revPBE+D3(BJ) gives rhombohedral Ga₃Al₄P₇ in R3m, #160 (14% unlike-species pairs, R3m ordering) a calculated band gap of 1.55 eV. SevenNet-0 (machine-learned potential) predicts that monoclinic Na₄AuCuP₂ in C2/m, #12 (ε_biax = +3% in the (100) plane, all other strains zero) has a strain energy E_s of 8.274 meV atom⁻¹ and an average in-plane stress (tensile positive) of 1.931 GPa.